First-principles data

Within LAK on r²SCAN geometries, a Ga atom (neighbours O at 1.84, 1.88, 1.96, 1.96 and 2.02 Å; nearest metal Ga at 2.97 Å; 2.41 Å from the defect) at interstitial H (charge +1; as a hydroxyl; nearest metals Ga at 2.4 Å, Ga at 2.4 Å, Ga at 2.5 Å, Ga at 2.5 Å and Ga at 2.6 Å) in Ga2O3 (amorphous) (remark: such values missed their lab check; a learned potential made the glass) is found to have a C_Q(⁷¹Ga) of 16.3 MHz and an EFG tensor asymmetry of 0.66.
A Ga atom (bonded to 5 O; 3.77 Å from the defect) at an O vacancy holding two H (charge 0; as two H on metals; the missing O was bonded to 1 In, 2 Ga and 1 Zn; nearest metals Ga at 2.0 Å, Ga at 2.2 Å, In at 2.3 Å, Zn at 2.8 Å and Ga at 3.4 Å) in amorphous phase of In-Ga-Zn-O with 2:3:1 cation stoichiometry was studied in HSE06 on r²SCAN geometries (remark: such values missed their lab check; a learned potential made the glass), where its C_Q(⁷¹Ga) equals 10.9 MHz.